First-principles data

When RuOS (Pmn21) (+1.6% biaxial strain in the (001) plane) is calculated with HSE06@PBE, the calculated smallest direct gap is 2.915 eV.

When Hf5C2N3 (I4/mmm) is calculated with PET-OMat-S (machine-learned potential), the G$_{VRH}$ is 160.1 GPa, the modulus of elasticity (Hill average) is 393.6 GPa, the elastic stiffness coefficient c$_{11}$ is 448.9 GPa, the elastic stiffness coefficient c$_{12}$ is 172.4 GPa, the elastic stiffness coefficient c$_{13}$ is 108.3 GPa and the elastic stiffness coefficient c$_{33}$ is 503.7 GPa.

When TlGaSeTe (P-6m2) (-2.25% uniaxial strain along [1-100], other dimensions held) is calculated with LDA, the calculated E$_g$ is 0.00 eV.

We ran PBE+D3(BJ) on ordered GaTe$_{0.5}$Se$_{0.5}$ (R3m, No. 160) and found that its G$_{VRH}$ is 17.52 GPa, its modulus of elasticity (Hill average) is 43.77 GPa, its elastic stiffness coefficient c$_{11}$ is 80.19 GPa, its elastic stiffness coefficient c$_{12}$ is 20.33 GPa and its elastic stiffness coefficient c$_{13}$ is 12.71 GPa.